Relaxed structures from a DFT study of Se on Si's site at the 30° Shockley partial in Si (Fd-3m)

They can include metastable forms and reference structures, such as a clean host or a free molecule. Learned potentials proposed many of the starting structures, and made any amorphous part.

The defect in the dipole's cell (SeSi575, charge +1), relaxed in r2SCAN:
576
Lattice="20.5541 -18.8822 0.9265 19.5229 18.8822 -0.7957 0 0 15.3992" pbc="T T T"
Si 11.992 9.025 -0.323
Si 27.575 9.823 -0.251
Si 16.504 5.889 -0.151
Si 25.396 6.666 -0.159
Si 25.37 9.017 -0.176
Si 14.229 9.812 -0.208
Si 14.251 12.184 -0.196
Si 16.558 3.532 -0.081
Si 23.248 3.527 -0.057
Si 23.185 5.881 -0.116
Si 18.73 6.668 -0.121
Si 18.708 9.026 -0.14
Si 20.932 9.806 -0.133
Si 20.937 12.165 -0.107
Si 23.157 12.95 -0.131
Si 16.493 12.956 -0.121
Si 23.19 15.307 -0.065
Si 21.036 2.741 -0.038
Si 16.543 15.317 -0.042
Si 18.786 16.107 -0.022
Si 12.383 -0.408 0.146
Si 18.934 -0.395 0.088
Si 14.557 0.39 0.073
Si 21.144 0.386 0.073
Si 12.426 -2.775 0.271
Si 25.788 -2.746 0.259
Se 32.163 -0.59 0.257
Si 28.069 -6.693 0.397
Si 10.291 -6.03 0.443
Si 10.286 -3.721 0.441
Si 30.28 -3.533 0.415
Si 30.299 -5.901 0.494
Si 8.052 -6.726 0.562
Si 32.551 -2.861 0.657
Si 5.874 -2.771 0.673
Si 5.945 -0.39 0.849
Si 3.776 0.409 0.943
Si 39.499 -0.407 1.088
Si 37.292 0.399 1.148
Si 4.06 2.763 1.168
Si 6.33 3.528 1.245
Si 6.377 5.892 1.322
Si 33.141 3.632 1.48
Si 33.15 5.967 1.49
Si 8.628 6.644 1.52
Si 28.72 6.707 1.628
Si 28.698 9.049 1.643
Si 10.877 9.835 1.577
Si 9.185 -0.62 1.72
Si 10.953 2.694 1.682
Si 30.977 2.812 1.721
Si 13.139 5.878 1.679
Si 15.356 9.032 1.728
Si 13.178 3.516 1.764
Si 26.582 3.532 1.81
Si 19.85 5.881 1.813
Si 26.523 5.887 1.752
Si 15.369 6.669 1.757
Si 22.069 6.662 1.807
Si 22.042 9.017 1.789
Si 17.588 9.811 1.779
Si 24.258 9.798 1.756
Si 24.256 12.149 1.776
Si 17.602 12.172 1.804
Si 19.831 12.955 1.823
Si 17.69 2.745 1.866
Si 24.379 2.741 1.866
Si 19.91 3.526 1.874
Si 19.877 15.314 1.896
Si 22.104 16.107 1.88
Si 15.607 -0.397 2.046
Si 22.309 -0.398 1.985
Si 29.112 -0.348 2.018
Si 11.248 0.369 2.042
Si 17.816 0.392 2.008
Si 24.525 0.386 1.951
Si 17.947 -16.114 2.111
Si 20.177 -15.32 2.086
Si 20.193 -3.53 2.116
Si 15.733 -2.751 2.132
Si 22.414 -2.752 2.121
Si 20.237 -12.96 2.161
Si 22.469 -12.178 2.173
Si 15.834 -12.144 2.213
Si 15.832 -9.796 2.238
Si 22.491 -9.816 2.202
Si 18.047 -9.018 2.199
Si 24.725 -9.039 2.246
Si 18.026 -6.665 2.185
Si 24.721 -6.673 2.225
Si 13.576 -5.901 2.249
Si 20.244 -5.885 2.173
Si 13.533 -3.548 2.197
Si 26.939 -3.517 2.22
Si 26.956 -5.886 2.301
Si 9.17 -2.879 2.331
Si 29.175 -2.703 2.301
Si 29.201 -9.857 2.402
Si 11.394 -9.06 2.359
Si 11.379 -6.722 2.378
Si 31.44 -6.666 2.458
Si 6.944 -5.955 2.503
Si 6.961 -3.615 2.547
Si 31.277 0.606 2.539
Si 33.668 -5.851 2.617
Si 33.708 -3.453 2.685
Si 7.252 0.367 2.697
Si 35.966 -2.721 2.788
Si 2.701 -0.407 2.86
Si 0.506 0.401 2.911
Si 35.999 -0.343 2.974
Si 33.778 0.553 3.228
Si 7.478 2.706 3.154
Si 34.186 2.855 3.407
Si 32.038 6.723 3.441
Si 9.75 3.432 3.538
Si 9.756 5.823 3.478
Si 11.994 9.028 3.528
Si 29.829 3.691 3.584
Si 29.806 6.007 3.563
Si 11.992 6.647 3.577
Si 14.224 9.835 3.629
Si 27.589 9.811 3.592
Si 14.234 12.216 3.635
Si 14.324 2.736 3.73
Si 27.687 2.758 3.74
Si 16.5 5.884 3.697
Si 23.194 5.88 3.728
Si 18.727 6.665 3.728
Si 25.406 6.67 3.681
Si 18.708 9.024 3.706
Si 25.375 9.022 3.67
Si 20.933 9.807 3.714
Si 20.944 12.166 3.737
Si 16.479 12.978 3.716
Si 23.167 12.951 3.714
Si 27.805 0.393 3.85
Si 21.043 2.742 3.806
Si 16.551 3.526 3.769
Si 23.254 3.525 3.784
Si 16.521 15.344 3.786
Si 23.213 15.31 3.776
Si 18.765 16.118 3.822
Si 18.974 -0.393 3.922
Si 25.606 -0.397 3.907
Si 21.184 0.388 3.902
Si 21.268 -16.115 4.002
Si 23.512 -15.322 4.024
Si 19.069 -2.747 4.03
Si 14.447 0.387 3.952
Si 16.884 -15.29 4.066
Si 23.576 -12.962 4.1
Si 16.921 -12.937 4.125
Si 19.141 -12.161 4.095
Si 19.153 -9.804 4.122
Si 21.377 -9.027 4.123
Si 21.361 -6.669 4.107
Si 16.911 -5.887 4.111
Si 23.588 -5.894 4.134
Si 16.858 -3.534 4.056
Si 23.546 -3.535 4.067
Si 12.419 -2.771 4.127
Si 25.771 -2.747 4.105
Si 12.232 -0.426 4.051
Si 25.819 -12.189 4.163
Si 25.847 -9.82 4.185
Si 14.72 -9.023 4.174
Si 14.699 -6.673 4.162
Si 12.514 -9.827 4.256
Si 28.087 -9.042 4.3
Si 28.097 -6.661 4.253
Si 10.248 -5.909 4.298
Si 10.227 -3.549 4.303
Si 30.351 -3.453 4.293
Si 8.049 -6.724 4.41
Si 30.334 -5.841 4.353
Si 5.916 -2.791 4.512
Si 32.62 -2.696 4.65
Si 6.127 -0.429 4.634
Si 3.918 0.392 4.739
Si 39.404 -0.391 4.918
Si 37.177 0.413 4.953
Si 30.919 0.644 4.975
Si 4.082 2.755 5.003
Si 6.345 3.519 5.077
Si 32.962 -0.389 5.175
Si 6.387 5.887 5.162
Si 33.119 3.683 5.329
Si 33.135 6.003 5.369
Si 8.633 6.644 5.364
Si 10.877 9.838 5.426
Si 10.927 2.68 5.547
Si 30.93 2.915 5.473
Si 13.132 5.867 5.531
Si 28.708 6.724 5.518
Si 28.693 9.061 5.513
Si 13.165 3.5 5.617
Si 26.512 5.897 5.607
Si 15.364 6.667 5.6
Si 15.353 9.034 5.564
Si 22.043 9.016 5.635
Si 17.588 9.812 5.621
Si 24.259 9.796 5.603
Si 24.252 12.146 5.629
Si 17.602 12.176 5.636
Si 17.696 2.745 5.709
Si 24.364 2.744 5.72
Si 19.913 3.526 5.719
Si 26.562 3.543 5.656
Si 19.854 5.881 5.658
Si 22.072 6.661 5.65
Si 19.834 12.956 5.663
Si 19.884 15.316 5.726
Si 22.113 16.109 5.714
Si 28.961 -0.354 5.79
Si 17.842 0.393 5.827
Si 24.489 0.389 5.826
Si 20.173 -15.321 5.941
Si 15.642 -0.398 5.85
Si 22.282 -0.398 5.853
Si 17.941 -16.113 5.969
Si 20.234 -12.96 6.011
Si 22.465 -12.175 6.025
Si 18.023 -6.663 6.04
Si 20.242 -5.885 6.026
Si 13.539 -3.551 6.045
Si 20.189 -3.53 5.968
Si 15.738 -2.751 5.973
Si 22.409 -2.751 5.973
Si 11.094 0.35 5.992
Si 15.832 -12.136 6.068
Si 15.831 -9.79 6.093
Si 22.491 -9.814 6.052
Si 18.047 -9.015 6.052
Si 24.724 -9.036 6.098
Si 24.72 -6.671 6.074
Si 13.581 -5.903 6.091
Si 26.953 -5.883 6.149
Si 26.926 -3.515 6.069
Si 29.158 -2.693 6.145
Si 29.204 -9.856 6.25
Si 11.392 -9.059 6.185
Si 11.382 -6.723 6.179
Si 31.448 -6.661 6.313
Si 9.145 -2.871 6.309
Si 6.939 -5.958 6.357
Si 6.944 -3.62 6.425
Si 33.691 -5.892 6.499
Si 33.732 -3.523 6.574
Si 2.749 -0.401 6.636
Si 7.089 0.395 6.647
Si 35.991 -2.754 6.663
Si 0.545 0.402 6.688
Si 36.162 -0.392 6.933
Si 9.142 -0.618 6.961
Si 7.448 2.723 7.022
Si 33.972 0.436 7.104
Si 34.164 2.8 7.204
Si 9.748 5.827 7.33
Si 32.023 6.755 7.308
Si 9.734 3.44 7.393
Si 29.838 3.599 7.443
Si 29.822 5.947 7.424
Si 11.988 6.644 7.427
Si 11.996 9.023 7.374
Si 27.573 9.826 7.445
Si 16.506 5.888 7.54
Si 25.393 6.67 7.535
Si 25.368 9.02 7.522
Si 14.235 9.805 7.483
Si 14.263 12.171 7.492
Si 14.339 2.735 7.575
Si 27.662 2.774 7.59
Si 16.56 3.531 7.614
Si 23.242 3.528 7.638
Si 23.183 5.882 7.581
Si 18.732 6.667 7.574
Si 18.709 9.026 7.551
Si 20.934 9.806 7.562
Si 20.937 12.165 7.584
Si 23.158 12.949 7.564
Si 16.502 12.951 7.569
Si 16.563 15.311 7.637
Si 23.19 15.307 7.627
Si 27.822 0.425 7.695
Si 21.032 2.742 7.659
Si 18.803 16.106 7.671
Si 21.285 -16.116 7.842
Si 12.384 -0.409 7.846
Si 18.935 -0.393 7.783
Si 25.624 -0.394 7.759
Si 14.56 0.389 7.772
Si 21.145 0.388 7.762
Si 16.863 -15.306 7.915
Si 23.526 -15.326 7.862
Si 23.582 -12.965 7.943
Si 19.136 -12.168 7.945
Si 16.85 -3.53 7.909
Si 23.54 -3.534 7.917
Si 19.061 -2.747 7.882
Si 16.914 -12.948 7.978
Si 25.825 -12.196 8.007
Si 19.152 -9.81 7.972
Si 25.848 -9.826 8.032
Si 14.713 -9.02 8.028
Si 21.376 -9.03 7.974
Si 14.689 -6.671 8.017
Si 21.361 -6.671 7.957
Si 16.901 -5.884 7.963
Si 23.588 -5.893 7.983
Si 12.427 -2.776 7.97
Si 25.765 -2.746 7.957
Si 12.493 -9.789 8.117
Si 28.087 -9.045 8.148
Si 28.091 -6.665 8.101
Si 10.291 -6.03 8.143
Si 10.286 -3.722 8.141
Si 30.331 -3.451 8.142
Si 30.326 -5.842 8.2
Si 8.05 -6.724 8.26
Si 5.874 -2.773 8.368
Si 32.6 -2.715 8.499
Si 5.94 -0.391 8.538
Si 3.769 0.41 8.627
Si 39.57 -0.41 8.757
Si 37.393 0.4 8.802
Si 4.061 2.762 8.863
Si 6.33 3.527 8.943
Si 32.806 -0.374 8.966
Si 6.378 5.891 9.02
Si 33.117 3.63 9.161
Si 33.136 5.966 9.2
Si 8.627 6.642 9.218
Si 28.698 6.739 9.345
Si 10.878 9.83 9.272
Si 9.18 -0.62 9.418
Si 10.952 2.692 9.381
Si 30.911 2.894 9.384
Si 13.141 5.873 9.376
Si 15.364 9.017 9.418
Si 28.688 9.073 9.353
Si 13.179 3.512 9.462
Si 26.554 3.549 9.517
Si 19.851 5.883 9.512
Si 26.508 5.903 9.458
Si 15.374 6.658 9.451
Si 22.07 6.662 9.507
Si 22.041 9.018 9.488
Si 17.594 9.803 9.474
Si 24.258 9.799 9.456
Si 24.253 12.15 9.476
Si 17.612 12.162 9.495
Si 19.839 12.949 9.52
Si 17.691 2.747 9.565
Si 24.357 2.747 9.57
Si 19.911 3.526 9.575
Si 19.89 15.308 9.59
Si 22.113 16.105 9.578
Si 15.612 -0.395 9.746
Si 22.279 -0.398 9.692
Si 28.834 -0.376 9.676
Si 11.244 0.367 9.741
Si 17.823 0.394 9.709
Si 24.48 0.392 9.665
Si 17.973 -16.113 9.803
Si 20.194 -15.316 9.782
Si 20.186 -3.532 9.817
Si 22.404 -2.752 9.822
Si 15.735 -2.749 9.833
Si 20.245 -12.958 9.858
Si 22.474 -12.178 9.871
Si 15.827 -12.147 9.917
Si 15.827 -9.799 9.941
Si 22.492 -9.817 9.901
Si 18.044 -9.021 9.9
Si 24.724 -9.041 9.946
Si 18.022 -6.667 9.885
Si 24.714 -6.679 9.923
Si 20.24 -5.887 9.874
Si 13.533 -3.545 9.898
Si 26.908 -3.529 9.92
Si 13.576 -5.897 9.951
Si 26.945 -5.893 9.999
Si 9.167 -2.879 10.031
Si 29.131 -2.706 9.998
Si 30.894 0.629 9.958
Si 29.203 -9.859 10.099
Si 11.389 -9.049 10.071
Si 11.377 -6.713 10.085
Si 31.453 -6.671 10.152
Si 6.943 -5.956 10.205
Si 6.958 -3.616 10.247
Si 33.703 -5.92 10.331
Si 33.752 -3.556 10.39
Si 7.241 0.365 10.394
Si 36.015 -2.78 10.491
Si 2.72 -0.408 10.556
Si 0.533 0.399 10.606
Si 36.308 -0.427 10.701
Si 34.159 0.398 10.732
Si 7.474 2.703 10.852
Si 34.209 2.768 11.019
Si 32.034 6.719 11.149
Si 9.747 3.427 11.237
Si 9.753 5.817 11.176
Si 11.995 9.015 11.222
Si 29.802 3.717 11.282
Si 29.795 6.026 11.27
Si 11.99 6.637 11.274
Si 14.236 9.789 11.33
Si 27.585 9.816 11.307
Si 14.262 12.151 11.333
Si 14.325 2.737 11.43
Si 27.665 2.766 11.438
Si 16.5 5.884 11.398
Si 23.191 5.882 11.435
Si 18.727 6.665 11.429
Si 25.402 6.674 11.393
Si 18.709 9.024 11.408
Si 25.372 9.026 11.376
Si 20.933 9.806 11.416
Si 20.944 12.165 11.44
Si 16.497 12.94 11.421
Si 23.167 12.95 11.417
Si 21.041 2.744 11.513
Si 16.552 3.526 11.47
Si 23.251 3.527 11.496
Si 16.555 15.299 11.488
Si 23.213 15.309 11.48
Si 18.789 16.102 11.526
Si 18.974 -0.391 11.632
Si 25.544 -0.399 11.632
Si 21.183 0.39 11.621
Si 27.718 0.399 11.581
Si 21.277 -16.116 11.701
Si 16.89 -15.311 11.749
Si 23.518 -15.323 11.723
Si 19.068 -2.746 11.734
Si 14.448 0.388 11.652
Si 16.924 -12.954 11.821
Si 23.578 -12.963 11.8
Si 19.142 -12.17 11.791
Si 19.151 -9.812 11.821
Si 21.374 -9.033 11.822
Si 21.356 -6.675 11.807
Si 16.91 -5.888 11.812
Si 23.581 -5.899 11.833
Si 16.858 -3.534 11.758
Si 23.532 -3.541 11.768
Si 12.418 -2.769 11.828
Si 25.751 -2.749 11.807
Si 12.232 -0.425 11.75
Si 25.82 -12.191 11.862
Si 25.846 -9.823 11.883
Si 14.719 -9.023 11.876
Si 14.698 -6.673 11.864
Si 28.095 -6.668 11.947
Si 12.514 -9.83 11.962
Si 28.087 -9.047 11.997
Si 10.244 -5.904 12.003
Si 30.334 -5.852 12.038
Si 10.224 -3.545 12.005
Si 30.348 -3.464 11.972
Si 8.046 -6.72 12.118
Si 5.916 -2.792 12.215
Si 32.637 -2.746 12.295
Si 6.123 -0.429 12.34
Si 30.968 0.6 12.402
Si 3.912 0.39 12.452
Si 33.04 -0.412 12.58
Si 39.493 -0.411 12.646
Si 37.299 0.391 12.695
Si 4.08 2.753 12.708
Si 6.343 3.516 12.778
Si 6.384 5.883 12.862
Si 33.145 3.594 12.982
Si 33.151 5.939 13.045
Si 30.948 2.844 13.102
Si 8.631 6.637 13.063
Si 10.875 9.823 13.119
Si 10.925 2.68 13.247
Si 13.13 5.866 13.232
Si 28.715 6.709 13.24
Si 28.697 9.051 13.224
Si 13.163 3.499 13.318
Si 26.516 5.893 13.315
Si 15.364 6.66 13.308
Si 15.356 9.024 13.278
Si 22.04 9.017 13.339
Si 17.589 9.805 13.329
Si 24.256 9.797 13.309
Si 24.25 12.147 13.333
Si 29.035 -0.363 13.416
Si 17.694 2.747 13.414
Si 24.372 2.742 13.431
Si 19.912 3.527 13.424
Si 26.573 3.538 13.372
Si 19.852 5.883 13.362
Si 22.069 6.663 13.356
Si 17.606 12.167 13.352
Si 19.837 12.951 13.371
Si 19.887 15.31 13.44
Si 22.115 16.107 13.422
Si 17.839 0.394 13.533
Si 20.18 -15.322 13.64
Si 15.641 -0.397 13.552
Si 22.29 -0.398 13.577
Si 24.501 0.388 13.572
Si 17.952 -16.122 13.661
Si 20.237 -12.963 13.711
Si 22.467 -12.177 13.725
Si 18.022 -6.668 13.74
Si 20.24 -5.888 13.727
Si 13.538 -3.551 13.746
Si 20.189 -3.532 13.671
Si 15.738 -2.751 13.674
Si 22.409 -2.753 13.679
Si 11.094 0.35 13.691
Si 15.832 -12.154 13.759
Si 15.829 -9.803 13.79
Si 22.49 -9.816 13.751
Si 18.045 -9.023 13.751
Si 24.723 -9.039 13.796
Si 24.718 -6.675 13.771
Si 13.58 -5.903 13.792
Si 26.951 -5.889 13.842
Si 26.922 -3.519 13.758
Si 29.157 -2.708 13.821
Si 29.2 -9.865 13.947
Si 11.392 -9.06 13.887
Si 11.381 -6.723 13.88
Si 31.441 -6.682 14.001
Si 9.144 -2.868 14.011
Si 6.936 -5.955 14.063
Si 6.943 -3.618 14.13
Si 33.698 -5.955 14.172
Si 33.754 -3.604 14.195
Si 36.002 -2.803 14.348
Si 2.752 -0.404 14.364
Si 0.548 0.395 14.435
Si 7.088 0.395 14.352
Si 34.023 0.375 14.546
Si 36.2 -0.449 14.615
Si 9.142 -0.616 14.664
Si 7.448 2.724 14.724
Si 34.145 2.744 14.907
Si 9.747 5.827 15.032
Si 32.04 6.722 14.985
Si 9.734 3.44 15.094
Si 29.903 3.501 15.138
Si 29.857 5.876 15.118
Si 11.986 6.646 15.128
Si 14.337 2.737 15.277
Si 27.705 2.745 15.288
Si 27.987 0.405 15.414
Si 21.279 -16.119 15.549
Si 25.734 -0.392 15.47
Si 16.85 -15.337 15.606
Si 23.521 -15.33 15.566
Si 23.577 -12.97 15.645
Si 19.13 -12.18 15.643
Si 16.85 -3.532 15.609
Si 23.555 -3.531 15.618
Si 19.06 -2.748 15.583
Si 16.905 -12.969 15.672
Si 25.82 -12.204 15.708
Si 19.149 -9.818 15.671
Si 25.839 -9.837 15.731
Si 14.714 -9.027 15.723
Si 21.375 -9.033 15.673
Si 14.688 -6.677 15.714
Si 21.365 -6.672 15.657
Si 16.901 -5.887 15.662
Si 23.594 -5.891 15.683
Si 12.5 -9.813 15.804
Si 28.076 -9.065 15.846
